First-principles data

formula  case  functional  remark  I<sub>IR</sub> per cell (E ⊥ surface) [km/mol]
alpha-cristobalite SiO<sub>2</sub> (101) surface carrying 4.9 × 10¹⁴ single silanols/cm²  band of the antisymmetric Si-O stretch of O bonded to two Si (one mode per cell) at the reacting site before the step O-SiMe3* + Al2Me6 → O-Al2Me5* + SiMe4 (earlier: SiMe3(NMe2) binds at O-H and loses NMe2 as HNMe2), 1.6 nm² surface cell  r2SCAN+rVV10  not checked against measurements  360